First-principles data

Compound  Space group  System  Functional  Remark  Result  lab value
orthorhombic Ti₃MoCN₃  Amm2  -  DFT-r2SCAN  -  electronic density of states near the Fermi level (within about 0.2 eV) 0.320 states/eV per atom  -
NaCl-type hafnium(IV) carbide  -  -  MS2  -  electronic density of states near the Fermi level (within about 0.2 eV) 0.132 states/eV per atom  -
cubic tetrairon mononitride  Pm3̄m  using the V₄N cell parameters  BLYP  -  electronic density of states near the Fermi level (within about 0.2 eV) 1.020 states/eV per atom; spin polarisation near the Fermi level -73.22 %; largest single-site spin moment (m_max) 2.951 Bohr magnetons  unstrained Fe4N (perovskite type, Pm-3m): ordered moment = 2 μB (for Fe, Fe(f) site)
GaSbSeTe2  R3m  -  PBE+D3(BJ)  -  electronic density of states near the Fermi level (within about 0.2 eV) 0.179 states/eV per atom  -
hexagonal AgSn₄  P6̄m2  -  DFT (LDA)  doubtful  electronic density of states near the Fermi level (within about 0.2 eV) 0.386 states/eV per atom  -
L10 NiZn  -  uniaxially strained by -1% along [110]  optB88-vdW  -  electronic density of states near the Fermi level (within about 0.2 eV) 0.315 states/eV per atom; ΔE vs. the undeformed cell 0.388 meV atom⁻¹; σ_uniaxial (tensile > 0) -1.075 GPa  -
monoclinic Fe₅Ni₂  C2/m  -  DFT (LDA)  -  electronic density of states near the Fermi level (within about 0.2 eV) 0.925 states/eV per atom; spin polarisation near the Fermi level -63.46 %; largest single-site spin moment (m_max) 2.781 Bohr magnetons  -
cubic tellurium  Pm3̄m  C2/m starting geometry  r²SCAN+D4  -  electronic density of states near the Fermi level (within about 0.2 eV) 0.530 states/eV per atom; ⟨vF⟩ 16.51 10⁵ m/s  -